{"formula": "SnGe3Si8", "sg": "P1", "xc": "DFT-r2SCAN", "remark": "doubtful: it includes the strain energy of another functional's geometry", "E_f [eV/atom]": 0.0}
{"formula": "chalcopyrite CuInSe2", "case": "(110) surface, 12.2 Å thick layer", "xc": "PBE+D3(BJ)", "electron affinity (EA) [eV]": 4.5, "measured": "CuInSe2 (chalcopyrite, I-42d): electron affinity 4.58 eV (300 K)"}
{"formula": "Zr2N2ClBr", "sg": "R3m", "case": "sheet, 1 layer", "xc": "SevenNet-l3i5+D3(BJ) (machine-learned potential)", "energy of cleavage [J/m^2]": 0.3}
{"formula": "InAlAsSb", "sg": "P3m1", "case": "(11-20) surface, 13.0 Å film", "xc": "PET-OMAD-S (machine-learned potential)", "specific surface energy [J/m^2]": 0.5}
{"formula": "Be6P2BiAs", "sg": "Fmm2", "xc": "DFT-PBE", "electronic density of states near the Fermi level (within about 0.4 eV) [states/eV per atom]": 0.077, "G_VRH [GPa]": 51.97, "modulus of elasticity (Hill average) [GPa]": 127.8, "highest zone-center phonon frequency of the computed cell [1/cm]": 555.2, "isotropic Poisson ratio (VRH)": 0.229, "v_L (polycrystal) [km/s]": 5.805}
{"formula": "SnSi7", "sg": "P3m1", "case": "neutral Sn vacancy, 32-atom cell", "xc": "DFT-PBEsol", "electronic density of states near the Fermi level (within about 0.4 eV) [states/eV per atom]": 0.223}
{"formula": "cubic EuF2", "case": "Y incorporated on the Eu sublattice (Y(Eu)), 25% Y-doped", "xc": "DFT-PBEsol", "cell length a [Å]": 5.713, "average bond length at the dopant site (8 nearest neighbors) [Å]": 2.272, "atomic volume change ΔΩ/Ω_0 [%]": -1.958}
{"formula": "BiSbTe3", "sg": "R3m", "xc": "PBE+D3(BJ)", "cell length a [Å]": 4.330, "length of lattice vector c [Å]": 30.04, "volumetric mass density [g/cm3]": 7.287, "average nearest-neighbor distance [Å]": 3.063, "mean spacing of neighbouring layers [Å]": 10.01}
{"formula": "ordered InP0.2As0.8", "sg": "I-4m2", "case": "(100) surface, 6.5 Å thick layer", "xc": "DFT-PBE", "electron affinity (EA) [eV]": 4.4}
{"formula": "CdHgAsI", "sg": "R3m", "case": "(11-20) surface, 6.9 Å film", "xc": "DFT-PBEsol", "ionization energy [eV]": 5.4}
{"formula": "fluorite-type CoSi2", "sg": "Fm-3m", "case": "(111) surface, 12.2 Å thick layer", "xc": "DFT-PBE", "calculated electronic band gap [eV]": 0.0}
{"formula": "W2MoGe2Si4", "sg": "Imm2", "case": "(010) surface, 14.7 Å thick layer", "xc": "DFT-r2SCAN", "work function φ [eV]": 4.9}
{"formula": "Sc3AlN4", "sg": "C2/m", "case": "neutral Sc-on-Al antisite, 32-atom cell, from the pure elements", "xc": "DFT-r2SCAN", "remark": "doubtful: it includes the strain energy of another functional's geometry", "ΔE_f [eV]": -1.8}
{"formula": "ferroelectric NaNO2", "case": "(010) surface, 5.4 Å thick layer", "xc": "DFT-r2SCAN", "electron affinity (EA) [eV]": 3.8}
{"formula": "ZrMoTe8", "sg": "P422", "case": "(100) surface, 19.4 Å thick layer", "xc": "DFT-PBEsol", "work function φ [eV]": 4.9}
{"formula": "SnSe2", "sg": "I-42d", "case": "(110) surface, 13.4 Å film", "xc": "DFT-PBE", "average nearest-neighbor distance [Å]": 2.524, "extent of the slab's atomic coordinates along the surface normal [Å]": 13.30, "shortest interatomic contact [Å]": 2.358}
{"formula": "HfZrSe2Te2", "sg": "P-3m1", "case": "In substituting for Hf, 1 in 4", "xc": "DFT (LDA)", "remark": "doubtful: it includes the strain energy of another functional's geometry", "substitutional energy [eV]": 2.7}
{"formula": "TiNb3Ru6Al2", "sg": "P-3m1", "xc": "DFT-r2SCAN", "remark": "doubtful", "electronic density of states near the Fermi level (within about 0.4 eV) [states/eV per atom]": 0.260}
{"formula": "CdTe", "case": "(110) film, about 12 Å thick, with S for the outermost Te", "xc": "DFT-PBE", "ionization energy [eV]": 5.4}
{"formula": "TaW3S8", "sg": "Cm", "xc": "r2SCAN+rVV10", "E_f [eV/atom]": -1.0}
{"formula": "La3Sn", "sg": "Pm-3m", "case": "(111) surface, 11.7 Å thick layer", "xc": "LDA (VWN)", "electronic density of states near the Fermi level (within about 0.2 eV) [states/eV per atom]": 1.445}
{"formula": "Rb2SiBrI5", "sg": "I4mm", "case": "(100) surface, 3.9 Å thick layer", "xc": "DFT-PBEsol", "ionization energy [eV]": 5.5}
{"formula": "SrSnN2", "sg": "P4/nmm", "xc": "SevenNet-0+D3(BJ) (machine-learned potential)", "volume per atom [A^3/atom]": 17}
{"formula": "Mn2CoNiSb2", "sg": "R3m", "case": "Bi substituting for Sb (next to 3 Co and 1 Ni), 1 in 8", "xc": "MACE-MPA-0 (machine-learned potential)", "substitutional energy [eV]": 1.0}
{"formula": "Ta2ZnS4", "sg": "P-3m1", "case": "freestanding sheet, 1 layer thick", "xc": "PBE+D3(BJ)", "ionization energy [eV]": 5.4}
{"formula": "Ti4CrFe2Ni", "sg": "R3m", "case": "(11-20) surface, 6.3 Å thick layer", "xc": "r2SCAN+rVV10", "remark": "doubtful: it includes the strain energy of another functional's geometry", "specific surface energy [J/m^2]": 2.9}
{"formula": "fcc Ir", "case": "(110) surface, 5.5 Å thick layer", "xc": "DFT-PBE", "work function φ [eV]": 5.0, "measured": "work function 5.42 eV (fcc, single crystal, (110) face, field emission retarding potential)"}
{"formula": "ordered AlP0.5Sb0.5", "sg": "P-4m2", "case": "neutral Al antisite on the P site (Al(P)), 32 atoms per supercell, pure elements as reference", "xc": "MACE-MPA-0+D3(BJ) (machine-learned potential)", "ΔE_f [eV]": 2.6}
{"formula": "TaNbAsP", "sg": "Imm2", "case": "(010) surface, 6.9 Å thick layer", "xc": "DFT-PBE", "work function φ [eV]": 4.7}
{"formula": "Au5CuSn6", "sg": "R-3", "case": "neutral Au vacancy (site 3 of 3), 24-atom cell, from the pure elements", "xc": "DFT-PBEsol", "ΔE_f [eV]": 0.7}
{"formula": "thortveitite (Sc2Si2O7)", "sg": "C2/m", "case": "(110) surface, 5.1 Å film", "xc": "DFT (LDA)", "remark": "doubtful: it includes the strain energy of another functional's geometry", "specific surface energy [J/m^2]": 1.3}
{"formula": "ordered PbS0.8Se0.2", "sg": "C2/m", "case": "neutral Cu interstitial defect (Cu(i)), supercell of 30 atoms", "xc": "DFT-PBEsol", "largest displacement magnitude among host-lattice atoms [Å]": 0.285}